Calculated properties

We ran HSE on TiAgCu4 [F-43m] and found that its DOS within ~0.4 eV of E<sub>F</sub> is 0.432 states/eV per atom.
We ran rev-vdW-DF2 on substitutional lutetium on the lanthanum site (Lu<sub>La</sub>) (10-fold site) in La<sub>3</sub>Pt<sub>2</sub> [R-3] (on 1 of 18 sublattice sites) and found that its DOS within ~0.4 eV of E<sub>F</sub> is 0.930 states/eV per atom.
We ran optB88-vdW on substitutional titanium on the niobium site (Ti<sub>Nb</sub>) in NbV<sub>2</sub> [Fd-3m] (on 1 of 8 sublattice sites) and found that its DOS within ~0.4 eV of E<sub>F</sub> is 1.341 states/eV per atom.
When Br on the W site in AlWO<sub>4</sub> [Cmmm, orthorhombic] (1 out of 4) is calculated with MS-B86bl (remark: doubtful: the average over energy may be far from the value at the Fermi level itself, and can even change the other way), the DOS within ~0.4 eV of E<sub>F</sub> is 0.222 states/eV per atom.
We ran HISS+SOC on 2H-niobium disulfide and found that its DOS within ~0.4 eV of E<sub>F</sub> is 0.576 states/eV per atom.
When substitutional lead on the germanium site (Pb<sub>Ge</sub>) (next to 2 Ge, 4 Hf and 3 Zr) in HfZrGe<sub>2</sub> [Pmc2<sub>1</sub>] (on 1 of 16 sublattice sites) is calculated with r2SCAN+SOC, the DOS within ~0.4 eV of E<sub>F</sub> is 0.287 states/eV per atom.
We ran r2SCAN+SOC on substitutional cadmium on the gold site (Cd<sub>Au</sub>) (10-fold site) in Au<sub>2</sub>Cu<sub>2</sub>Sn [I4mm] (on 1 of 10 sublattice sites) and found that its DOS within ~0.4 eV of E<sub>F</sub> is 0.283 states/eV per atom.
When a neutral vacant selenium site (Va<sub>Se</sub>) in CuAsSe [Pnma] (24-atom simulation cell) is calculated with r2SCAN+SOC, the DOS within ~0.4 eV of E<sub>F</sub> is 0.145 states/eV per atom.